- Ni5CuAl4 (P4/mmm): DFT-r2SCAN electron occupation of the 3d subshell per nickel atom 9.0, barycentre of the filled part of the Ni 3d band referenced to the Fermi energy -2.25 eV, electron occupation of the 3d subshell per copper atom 9.7, barycentre of the filled part of the Cu 3d band referenced to the Fermi energy -2.96 eV, electron occupation of the 3p subshell per aluminum atom 2.4, barycentre of the filled part of the Al 3p band referenced to the Fermi energy -4.55 eV
- Ca3ZnGe3 (C2/m): DFT-r2SCAN stiffness matrix element C11 97.4 GPa, stiffness matrix element C12 34.6 GPa, stiffness matrix element C13 26.1 GPa, stiffness matrix element C22 106 GPa, stiffness matrix element C23 23.0 GPa, stiffness matrix element C33 119 GPa
- KZrVO5 (C2/c): DFT-r2SCAN ΔH_f -2.96 eV atom⁻¹
- CaGd4O7 (P-1): DFT-r2SCAN hole mass 22° off the (010) normal 7.3 mₑ, hole band mass in a direction inclined at 6° to [100] 13 mₑ, hole effective mass along a direction 13° from [011] 35 mₑ
- Y6P2Te3S (C2/m): r2SCAN+rVV10 ΔH_f -1.87 eV atom⁻¹
- Nb3Sb(PO4)6 (Pc): DFT-r2SCAN volume 14.0 A^3/atom
- MgCdSn2P4 (I-4): r2SCAN+rVV10 ratio of bulk to shear moduli (K/G) 2.21, longitudinal wave velocity 5.06 km s⁻¹, shear-wave speed c_s 2.69 km s⁻¹, average speed of sound 3.00 km s⁻¹, Debye temp. 306 K, lower limit of lattice thermal conductivity 0.68 W/m·K
- SrLaAgSi3 (Fmmm): DFT-r2SCAN Fermi-level density of states 0.46 per eV per atom